MgSc2GeO6 (space group P21/c) (at 15 GPa) was studied in r2SCAN meta-GGA, where its maximum first-shell O–neighbour separation r_max equals 2.295 angstrom and its volumetric strain equals -6.727 %.